The reaction Hf(NMe2)4 → C8H23HfN4* + H* (by C-H scission; Hf(NMe2)4 = tetrakis(dimethylamido)hafnium) at a full inhibitor layer of octylphosphonic acid (bound by OctPO3H2 → PC8H18O3* + ½ H2; 5.7 per nm²), less one molecule per cell, on bare ruthenium(0001) (cell footprint 1.57 nm², gas pressure set to 10 Pa) was studied in transition-state theory on optB88-vdW//r2SCAN+rVV10 (remark: not checked against measurements; from a constrained structure, not a true saddle; the final products' energy is unknown; the reference layer relaxed to a lower form; with estimated vibrations), where its log10 of the net rate per site in s⁻¹, ignoring competing reactions (150 °C) equals -75.4, its log10 of the net rate per site in s⁻¹, ignoring competing reactions (250 °C) equals -62.3 and its log10 of the net rate per site in s⁻¹, ignoring competing reactions (350 °C) equals -53.3.

Within transition-state theory on optB88-vdW//r2SCAN+rVV10, the reaction [C4H9S]* + SiH(NMe2)3 → NMe2* + [C4H9S]SiH(NMe2)2 (SiH(NMe2)3 = tris(dimethylamino)silane) at a full inhibitor layer of butanethiol (bound by BuSH → C4H9S* + ½ H2; 6.1 per nm²), less one molecule per cell, on bare tungsten(110) (cell footprint 1.48 nm², gas pressure set to 10 Pa) (remark: not checked against measurements; from a constrained structure, not a true saddle; the reference layer relaxed to a lower form; with estimated vibrations) is found to have a log10 of the rate constant of the reaction from the adsorbed state in s⁻¹ (250 °C) of -35.2.

Within transition-state theory on r2SCAN+rVV10, the reaction C6H11O* + H* → C6H12O at a full inhibitor layer of 3-hexyne (bound by hexyne + H* → C6H11*; 3.1 per nm²) on TiN(111) with a full monolayer of O at the next-layer N lattice sites and 1/3 ML H bonded to O (1.62 nm² supercell) (remark: this method missed its lab check on layers' densities and losses) is found to have a log10 of the rate constant of desorption of the gaseous product in s⁻¹ (250 °C) of 10.8.

The reaction O-H* + Mo(cht)(CO)3 → O-Mo(CO)3(cht·H)* (Mo(cht)(CO)3 = tricarbonyl(cycloheptatriene)molybdenum) on a-HfO2 with a surface OH coverage of 6.7 per nm² (1.19 nm² supercell) was studied in ωB97M-V//r2SCAN+rVV10 (remark: not checked against measurements; one patch of a glass that a learned potential made), where its reaction energy (from the separated reactants to the adsorbed products, with the surface annealed) equals -0.58 eV.

Within r2SCAN+rVV10, bis(N,N'-diisopropylacetamidinato)manganese adsorbed on a full inhibitor layer of (dimethylamino)trimethylsilane (bound by SiMe3(NMe2) + H* → SiC3H9* + C2H7N; 0.7 per nm²) on SiOCH model surface of methylated a-SiO2 (2.8 Si-CH3/nm², 1.4 OH/nm²) (1.45 nm² supercell) (remark: one patch of a glass that a learned potential made; the slab may have a lower form) is found to have a shortest distance from the molecule's H to the surface's H of 2.04 Å, a height of the precursor's Mn above the undisturbed layer's top heavy atom of 0.9 Å and a net Bader charge of the adsorbed molecule of 0.02 e.

The reaction Ru(EtCp)* + H2 → RuH* + EtCpH on β-Si3N4(0001) with 6.0 OH and 6.0 NH per nm², carrying the product of O-H* + Ru(EtCp)(dmpd) → O-Ru(EtCp)* + Hdmpd (cell footprint 1.50 nm², gas pressure set to 10 Pa) was studied in transition-state theory on rev-vdW-DF2//r2SCAN+rVV10 (remark: not checked against measurements; a lower path may exist; a structure isn't fully relaxed; includes a rearrangement of the surface; the product can fall back, so it assumes a further step that takes 1 s; the reference surface relaxed to a lower form; the slab has a lower form; with estimated vibrations), where its log10 of the net rate per site in s⁻¹, ignoring competing reactions (150 °C) equals -14.2, its log10 of the net rate per site in s⁻¹, ignoring competing reactions (250 °C) equals -13.7, its log10 of the net rate per site in s⁻¹, ignoring competing reactions (350 °C) equals -13.4 and its log10 of the net rate per site in s⁻¹, ignoring competing reactions (450 °C) equals -13.2.

The reaction O-H* + Ru(tmm)(CO)3 → O-Ru(CO)3(tmm·H)* (Ru(tmm)(CO)3 = tricarbonyl(trimethylenemethane)ruthenium) on hydroxylated rutile SnO2(110), with 4.7 terminal OH and 4.7 bridging OH per nm² (1.29 nm² cell) was studied in optB88-vdW//r2SCAN+rVV10 (remark: not checked against measurements; other bonds change too; sensitive to the slab's thickness), where its reaction energy (from the separated reactants to the adsorbed products) equals -0.46 eV.

Within transition-state theory on ωB97M-V//r2SCAN+rVV10, the reaction [C6H5N]H* + Ru(EtCp)2 → [C6H5N]Ru(EtCp)* + EtCpH (Ru(EtCp)2 = bis(ethylcyclopentadienyl)ruthenium) at a full inhibitor layer of aniline (bound by aniline → C6H6N* + H*; 2.7 per nm²), less one molecule per cell, on amorphous Al2O3 with no terminating surface groups (cell footprint 1.11 nm², gas pressure set to 10 Pa) (remark: not checked against measurements; crowded by its periodic images; one patch of a glass that a learned potential made; with estimated vibrations) is found to have a Arrhenius activation energy of the reaction from the adsorbed state (250 °C) of 4.19 eV and a log10 of the rate constant of the reaction from the adsorbed state in s⁻¹ (250 °C) of -26.7.

Within optB88-vdW//r2SCAN+rVV10, the reaction [C2H3O2]* + MoCl5 → Cl* + [C2H3O2]MoCl4 at a full inhibitor layer of acetic acid (bound by AcOH + OH* → C2H3O2* + H2O; 3.4 per nm²), less one molecule per cell, on amorphous WO3 with an OH density of 4.1 nm⁻², as a model of native W oxide (1.46 nm² supercell) (remark: not checked against measurements; from a constrained structure, not a true saddle; one patch of a glass that a learned potential made) is found to have a transition-state energy (relative to the separated reactants) of 0.10 eV and an activation barrier (from the adsorbed state) of 1.25 eV.

Within r2SCAN+rVV10, the reaction Ru(EtCp)2 → C14H17Ru* + H* (by C-H scission; Ru(EtCp)2 = bis(ethylcyclopentadienyl)ruthenium) at a full inhibitor layer of (dimethylamino)trimethylsilane (bound by SiMe3(NMe2) → SiC5H14N* + ½ H2; 2.0 per nm²), less one molecule per cell, on bare copper(100) (1.01 nm² supercell) (remark: not checked against measurements) is found to have a transition-state energy (relative to the separated reactants) of 0.01 eV, a shift of the transition-state energy by the inhibitor (inhibited less uninhibited surface, each at its best site) of 0.14 eV and a reaction energy (from the separated reactants to the adsorbed products) of -0.83 eV.